{"compound": "HfZr3N4", "space_group": "Pm-3m", "method": "PET-OMat-S (machine-learned potential)", "volume [Å³/atom]": 12.0}
{"compound": "ordered Mg0.5Zn0.5Cl2", "space_group": "C2/m", "system": "sheet, 1 layer thick", "method": "HSE06@PBE", "ionization potential [eV]": 8.97}
{"compound": "Nb1 Se8 Ta1 Tl6", "space_group": "P-43m", "method": "MACE-MPA-0 (machine-learned potential)", "bulk modulus [GPa]": 22}
{"compound": "Mo2Se3Te", "system": "sheet", "method": "DFT-r2SCAN", "formation energy [eV/atom]": -0.62}
{"compound": "Mo1 S4 Ti1", "space_group": "Cm", "system": "sheet, 2L", "method": "r2SCAN+rVV10", "work function [eV]": 6.33}
{"compound": "Au4 V1", "space_group": "I4/m", "system": "(110)-oriented surface, slab thickness = 9.2 Å", "method": "DFT-PBE", "mean distance to the nearest neighbour [Å]": 2.792, "distance between the film's outermost nuclei [Å]": 8.107, "shortest distance between two atoms [Å]": 2.747}
{"compound": "Al1 As4 Ga1 In2", "space_group": "P-42m", "method": "DFT (LDA)", "formation energy [eV/atom]": -0.29}
{"compound": "As2 In3 Sb1", "space_group": "P1", "system": "neutral As_Sb (site 2 of 2), 24-atom host supercell", "method": "DFT-HSE06", "theoretical gap between filled and empty levels [eV]": 0.019}
{"compound": "InGaNAs", "space_group": "P3m1", "system": "(11-20) surface, 5.6 Å film", "method": "DFT-PBE", "electron affinity [eV]": 4.56}
{"compound": "Ga1 In5 N6", "space_group": "P31m", "system": "Zn_In (site 2 of 2), 1/15 substitution", "method": "DFT-PBEsol", "substitution energy [eV]": 1.43}
{"compound": "Mo5 Nb1", "space_group": "P2/m", "method": "PET-MAD-S 1.6 (machine-learned potential)", "lowest optical phonon at the zone centre (negative if imaginary) [cm⁻¹]": 117.7}
{"compound": "Hf1 N2 Nb1", "space_group": "Pmmn", "method": "optB88-vdW", "density of states within about 0.2 eV of the Fermi level [states/eV per atom]": 0.300}
{"compound": "Mg1 Ni1 O2", "space_group": "R-3m", "system": "(11-20)-oriented surface, slab thickness = 6.0 Å", "method": "DFT-PBEsol", "largest spin moment on one atom [μB]": 1.332}
{"compound": "Mo3 Te3 Tl1", "space_group": "P6_3/m", "system": "(0001)-oriented surface, slab thickness = 9.2 Å", "method": "DFT-PBE", "mean distance to the nearest neighbour [Å]": 2.794, "distance between the film's outermost nuclei [Å]": 7.145, "shortest distance between two atoms [Å]": 2.434}
{"compound": "La3 P1 Te2", "space_group": "I4/mmm", "system": "(110)-oriented surface, slab thickness = 12.7 Å", "method": "PBE+D3", "remark": "doubtful", "density of states at the Fermi level [states/eV per atom]": 0.344}
{"compound": "Cu1 O2 Sn1", "space_group": "P4mm", "method": "DFT (LDA)", "formation energy [eV/atom]": -0.92}